- initially bare MgO(100), with O replaced by 2 F at 2.8 per nm², recoil ejection of MgF4 from the surface, kick along the outward normal to the group MgF4 as a whole with ligands that it shared with its neighbours, which has 4 F-Mg bonds to the surface and whose Mg is outermost, 1.41 nm² cell at 0 K: PBEsol on r2SCAN geometries (remark: not checked against measurements) energy cost of removing a neutral MgF₄ group with both fragment and surface held rigid 15.31 eV
- (-111) surface of monoclinic HfO₂, hydroxylated with 2.3 terminal and 2.3 bridging OH groups per nm², after addition of 0.8 HCl per nm², recoil ejection of Cl from the surface, T = 0 K, cell area A = 1.31 nm², outward recoil ⊥ surface, outermost Cl bound to 1 surface Hf: RPBE on r2SCAN geometries (remark: not checked against measurements) energy required to fully detach neutral Cl without re-optimisation of any atomic positions 5.08 eV
- (2×1)-reconstructed Si₀.₅Ge₀.₅(100) surface with every dimer atom capped by a single H, recoil ejection of H from the surface, kick 50° from the outward normal at a random open azimuth to the outermost H, which has 1 H-Ge bond to the surface, 1.22 nm² cell at 0 K: RPBE on r2SCAN geometries (remark: not checked against measurements) energy required to fully detach neutral H without re-optimisation of any atomic positions 2.96 eV
- clean Ge(100)-p(2×2) buckled-dimer surface after addition of 7.8 F atoms per nm², recoil ejection of F from the surface, T = 0 K, cell area A = 1.28 nm², outward recoil ⊥ surface, outermost F bound to 1 surface Ge: r²SCAN (remark: this method missed its lab check on differences between elements' cohesive energies) energy required to fully detach neutral F without re-optimisation of any atomic positions 4.97 eV
- GaN(0001), with three F for every four top Ga atoms, recoil ejection of F from the surface, kick along the outward normal to the F atom, which has 1 F-Ga bond to the surface and is outermost, 1.05 nm² cell at 0 K: r²SCAN (remark: not checked against measurements) energy required to fully detach neutral F without re-optimisation of any atomic positions 5.55 eV
- initially clean Al(110) with 2.2 O atoms added per nm², recoil ejection of AlO from the surface, outward normal recoil on the AlO moiety as a whole, bridging ligands shared with neighbours included, surface coordination 6 Al-Al/1 Al-O/2 O-Al, Al 1.29 Å down from the highest atom, 0.90 nm² surface cell, 0 K: RPBE on r2SCAN geometries (remark: the same calculation in r2SCAN missed its lab check on differences between elements' cohesive energies) energy cost of removing a neutral AlO group with both fragment and surface held rigid 6.03 eV
- initially clean Si(100)-p(2×2) (asymmetric dimers) with 1.7 HBr/nm² added, recoil ejection of H from the surface, momentum imparted along the outward normal to H lying 0.64 Å below the uppermost atom and held to the surface by 1 H-Si bond, 1.18 nm² surface cell at 0 K: r²SCAN (remark: this method missed its lab check on differences between elements' cohesive energies) energy required to fully detach neutral H without re-optimisation of any atomic positions 3.50 eV
- reconstructed a-Al₂O₃ surface with OH, further modified with 1.8 HF per nm², recoil ejection of AlF2 from the surface, 1.11 nm² cell, 0 K, initial velocity along the outward normal given to the whole AlF₂ unit, which is anchored by 2 Al-O bonds and whose Al sits 1.68 Å below the top atom: RPBE on r2SCAN geometries (remark: not checked against measurements; a learned potential made the glass) energy cost of removing a neutral AlF₂ group with both fragment and surface held rigid 6.97 eV
- fluorinated rutile GeO2(110), with 5.6 terminal F and 5.6 bridging F per nm², recoil ejection of Ge from the surface, 0 K, 1.07 nm² cell, Ge kicked outward along the normal, 4 Ge-O and 2 Ge-F bonds to the surface, 1.96 Å below the topmost atom: RPBE on r2SCAN geometries (remark: not checked against measurements) energy required to fully detach neutral Ge without re-optimisation of any atomic positions 13.88 eV
- bare bixbyite Y2O3(111), recoil ejection of O from the surface, O atom 1.36 Å below the topmost atom, with 4 O-Y bonds to the surface, recoil along the outward surface normal, 1.94 nm² cell, 0 K: PBEsol on r2SCAN geometries (remark: not checked against measurements) energy required to fully detach neutral O without re-optimisation of any atomic positions 9.77 eV